According to PBEsol, HfZrTi<sub>2</sub>O<sub>8</sub> in No. 21 (remark: doubtful: it includes the strain energy of another functional's geometry) has a ΔH<sub>mix</sub> relative to HfTiO<sub>4</sub> (I-4m2) and ZrTiO<sub>4</sub> (I-4m2) of 0.374 meV/atom.